First-principles data

## ZrPdSi (space group Pnma), Mn substituting for Pd, 1 in 8
r2SCAN+rVV10 results
theoretical energy gap between occupied and unoccupied states: 0.000 eV

## Al10Cu2Pt3 (space group C2/m), neutral Cu vacancy, 45-atom cell, from the pure elements
DFT (PBEsol) results
remark: doubtful
defect formation enthalpy ΔHf: 1.53 eV

## CN2Nb2W (space group P-6m2), S replacing N, 1 in 8
r2SCAN-L results
near-Fermi-level density of states (DOS, window half-width ≈ 0.4 eV): 0.260 states/eV per atom

## Sr2Sn, (001) film, about 10 Å thick, with Ca for the outermost Sr
HISS results
theoretical Eg (direct): 0.636 eV

## AgBaCuSb2, (100) film, about 7 Å thick (on the ordered crystal's own axes)
HSE06 hybrid DFT results
near-Fermi-level density of states (DOS, window half-width ≈ 0.2 eV): 0.338 states/eV per atom

## ThCd2 (space group P6/mmm), (10-11) surface, 15.9 Å film
mBEEF results
remark: doubtful: it includes the strain energy of another functional's geometry
E_surf: 0.86 J/m^2

## Al4Co3 (0001) (space group R-3m), 12.8 Å film
HSE06 hybrid DFT results
theoretical band gap: 0.00 eV

## Mo4Si3Ta (space group C2/c), neutral Mo antisite on the Si site (next to 8 Mo and 2 Si), 32-atom cell, from the pure elements
HSE06 hybrid DFT results
remark: doubtful: it includes the strain energy of another functional's geometry
defect formation enthalpy ΔHf: 2.82 eV